First-principles data

Within HSE06 hybrid DFT, F on Se's site beside a vacancy of Se in the same plane in free-standing monolayer 2H-WSe2 is found to have a stable defect charge q (E_F = midgap) of 0.00 e, a maximum stable defect charge q_max of 1 e and a minimum stable defect charge q_min of -1 e.
Within HSE06 hybrid DFT, In on Mo's site in free-standing monolayer 2H-MoS2 is found to have a stable defect charge q (E_F = midgap) of 0.00 e, a maximum stable defect charge q_max of 1 e and a minimum stable defect charge q_min of -1 e.
Within HSE06 hybrid DFT, an adatom of Br on free-standing monolayer 2H-WS2 (remark: a charge is only barely stable) is found to have a stable defect charge q (E_F = midgap) of 0.00 e, a maximum stable defect charge q_max of 1 e and a minimum stable defect charge q_min of -1 e.